Compound, Case, Theory, Remark, Result
"ZrO2(-111) (monoclinic, clean surface)", "surface Zr atom (bonded to 6 O, and to 2 F of the adsorbate; 0.4 Å below the adsorbate-free surface's top heavy atom) beside reacted XeF2 (split into Xe (on Zr) and 2 × F (on Zr)), adsorbed at a surface density of 0.75 × 10¹⁴ per cm²", r²SCAN ΔSCF on r²SCAN+rVV10 geometries, "its lab check passed, but had no case like this; other products may be lower; less sure for a transition metal in a compound", core-level Zr 3d5/2 binding-energy shift (relative to the substrate's own line) 0.09 eV; initial-state part of the Zr 3d5/2 shift (relative to the substrate's own line) -0.21 eV; final-state (screening) part of the Zr 3d5/2 shift (relative to the substrate's own line) 0.30 eV
α-cristobalite SiO2(101) surface with 4.9 single silanol groups per nm², "Zr atom (in C9H24N3Zr; bonded to 3 N, and to 2 O of the surface) of the adsorbed product of the step O-H* + Zr(NEtMe)4 → O-Zr(NEtMe)3* + HNEtMe, adsorbed at a surface density of 0.61 × 10¹⁴ per cm²", PBEsol ΔSCF on r²SCAN+rVV10 geometries, not checked against measurements; the product may have lower forms; less sure for a transition metal in a compound, core-level Zr 3d5/2 binding-energy shift (relative to Zr bonded to 4 N in gaseous Zr(NEtMe)4) 0.86 eV